formula & space group & functional & lowest direct QP gap from one-shot GW starting from HSE06 [eV] & minimum direct gap minus fundamental gap (G0W0 on HSE06) [eV] \\
\hline
Ge4SeS3 & P-1 & G0W0@HSE06 & 2.00 & 0.06 \\
Mg2SnSiP4 & I-4 & G0W0@HSE06 & 2.77 & 0.00 \\
tetragonal BeCd3Te4 & I-42m & G0W0@HSE06 & 2.50 & 0.00 \\
tetragonal magnesium germanium arsenide & I-42d & G0W0@HSE06 & 1.85 & 0.00 \\
triclinic Al3Sr3N5 & P-1 & G0W0@HSE06 & 4.24 & 0.19 \\
Sc2O2S & P63/mmc & G0W0@HSE06 & 4.55 & 0.41 \\
RbCu2I3 & Cmcm & G0W0@HSE06 & 3.97 & 0.02 \\
monoclinic Ga2Si2O7 & C2/c & G0W0@HSE06 & 7.80 & 0.00 \\